Computed values

Formula & Space group & System & Theory & Result \\
\hline
Pd2Ni & I4/mmm, no. 139 & +1% uniaxial strain parallel to [001] & r2SCAN & length of lattice vector a 2.732 Å; c-axis length 10.97 Å; ρ 11.01 g/cm3; mean nearest-neighbour (NN) spacing 2.583 Å; shortest Pd–neighbor distance in the first coordination shell 2.583 Å; longest Pd bond length in the first coordination shell 2.822 Å \\
FeCu3C6N6 & P-31m, no. 162 & - & r2SCAN & length of lattice vector a 6.473 Å; c-axis length 7.046 Å; ρ 2.615 g/cm3; mean nearest-neighbour (NN) spacing 1.326 Å \\
SnGe5Se5Te & P3m1, no. 156 & - & r2SCAN & length of lattice vector a 4.010 Å; c-axis length 21.69 Å; ρ 5.521 g/cm3; mean nearest-neighbour (NN) spacing 2.694 Å \\
ScAlWO6 & P-31c, no. 163 & - & HSE06 & length of lattice vector a 5.042 Å; c-axis length 8.492 Å; ρ 6.250 g/cm3; mean nearest-neighbour (NN) spacing 1.936 Å; mean Al–neighbor distance (6 nearest neighbors) 1.964 Å \\